Computed values

Calculations on gallium on the aluminum site in Ta-Ru-Co-Al compound TaRuCoAl [F-43m] (substituted fraction x = 1/8) with PBEsol+DMFT yield a largest long-lived d-shell local moment in the paramagnetic state of 0.587 μ_B and a maximum equal-time d-shell moment of 1.496 μ_B. With r²SCAN, we obtain for Si substituting for Al (site 1 of 3) in InAl5 [P4/mmm] (1 in 20) a relative change in mean atomic volume of -0.741 %. Calculations on the (100) surface of RhPt5 [Cmmm] (7.8 Å film) with HSE12 (remark: doubtful: it includes the strain energy of another functional's geometry) yield an E_surf of 2.0 J/m^2. With HSE06, we obtain for the (110) surface of La-Ag-Zn compound LaAgZn2 [Fm-3m] (9.7 Å thick film) a workfunction of 3.4 eV. With MS-B86bl, we obtain for the (001) surface of CaMgGe (calcium magnesium germanide) [Pnma] (16.6 Å thick film) a valence band maximum below the vacuum level of 2.4 eV. With GGA-PBEsol, we obtain for a neutral cadmium monovacancy in spinel cadmium indium selenide (28-atom simulation cell, with respect to the elemental phases) a formation energy E_f of 2.9 eV. Calculations on the Sr-Ca-Cu compound SrCa2Cu2 [Cc] with GGA-PBEsol yield a DOS near EF (about ±0.4 eV) of 0.657 states/eV per atom. Calculations on copper on the iron site (site 2 of 5) in Fe7CoB4 (iron cobalt boride) [Amm2] (substituted fraction x = 1/21) with GGA-PBEsol yield a DOS near EF (about ±0.4 eV) of 0.840 states/eV per atom, a spin polarization around the Fermi energy of -13.27 %, a total spin moment ms of the cell of 35.86 μ_B and a maximum local spin moment of 1.881 μ_B.